r2SCAN meta-GGA run on ZrGa6Al (Cmmm) finished: optical dielectric constant (real part, 633 nm) = -16, Im(ε) at 633 nm = 39
r2SCAN meta-GGA run on Rh3Zr2Si4 (No. 64) finished: optical dielectric constant (real part, 633 nm) = 3.0, Im(ε) at 633 nm = 19
r2SCAN meta-GGA run on Zn5Ni6Zr (No. 10) finished: optical dielectric constant (real part, 633 nm) = -1.2, Im(ε) at 633 nm = 22
r2SCAN meta-GGA run on PtRhFe4 (No. 216) finished: optical dielectric constant (real part, 633 nm) = 1.6, Im(ε) at 633 nm = 27
r2SCAN meta-GGA run on Ca3PtAg2 (Cmmm) finished: optical dielectric constant (real part, 633 nm) = -11, Im(ε) at 633 nm = 9.6
r2SCAN meta-GGA run on WNbSi (No. 62) finished: optical dielectric constant (real part, 633 nm) = 2.5, Im(ε) at 633 nm = 23
r2SCAN meta-GGA run on Zn4Ru2Y3 (No. 12) finished: optical dielectric constant (real part, 633 nm) = -3.5, Im(ε) at 633 nm = 22
r2SCAN meta-GGA run on Mg5Ba (No. 216) finished: optical dielectric constant (real part, 633 nm) = -21, Im(ε) at 633 nm = 14
r2SCAN meta-GGA run on Hf6Zn5Al (Immm) finished: optical dielectric constant (real part, 633 nm) = 4.2, Im(ε) at 633 nm = 30
r2SCAN meta-GGA run on InAu8Pd2 (No. 12) finished: optical dielectric constant (real part, 633 nm) = -8.8, Im(ε) at 633 nm = 12
r2SCAN meta-GGA run on Hf2Au3 (I4/mmm) finished: optical dielectric constant (real part, 633 nm) = 1.4, Im(ε) at 633 nm = 18
r2SCAN meta-GGA run on PtFe4Zr (No. 216) finished: optical dielectric constant (real part, 633 nm) = -5.2, Im(ε) at 633 nm = 29
r2SCAN meta-GGA run on Ir2LaSrGe4 (No. 38) finished: optical dielectric constant (real part, 633 nm) = -2.6, Im(ε) at 633 nm = 15
r2SCAN meta-GGA run on CaRhPdP2 (I-4m2) finished: optical dielectric constant (real part, 633 nm) = -2.0, Im(ε) at 633 nm = 15
r2SCAN meta-GGA run on Ti8ZnC4 (C2/m) finished: optical dielectric constant (real part, 633 nm) = 3.6, Im(ε) at 633 nm = 14
r2SCAN meta-GGA run on BiPt4P (No. 12) finished: optical dielectric constant (real part, 633 nm) = 0.48, Im(ε) at 633 nm = 23